First-principles data

DFT-PBEsol predicts that PbGeSSe (Pmn2_1) has a theoretical band gap of 0.31 eV. SCAN gives a (100)-oriented ordered Sn0.5Si0.5O2 surface (P-42_1m) (9.1 Å film) a theoretical band gap of 2.29 eV.